- low-density non-crystalline InGaZnO4 (mass density 5.24 g/cm³), Ga atom (bonded to 4 O; 3.62 Å from the defect) at interstitial H (charge -1; as H on metal; nearest metals Ga at 1.5 Å, Zn at 2.7 Å, Ga at 2.8 Å, Ga at 3.0 Å and In at 3.0 Å): HSE06 on r2SCAN geometries (remark: such values missed their lab check; a learned potential made the glass; usually not the lowest form at this charge) quadrupole coupling C_Q of ⁷¹Ga 20.7 MHz